According to HSE06 on r2SCAN geometries, substitutional Ti on the Ga site at a pure-edge threading dislocation (b = a) in GaN in P63mc (Burgers vector 1/3⟨11-20⟩, line along [0001], glide plane (1-100), core structure: 8 ring, one defect per 10.4 Å of line) (remark: the same calculation in r2SCAN missed its lab check in Si; the clean core has a lower form, which was corrected for; the core shifts or is rebuilt, so it depends on the defects' spacing) has a binding energy to the dislocation in charge state +1 (positive = attractive) of 0.89 eV.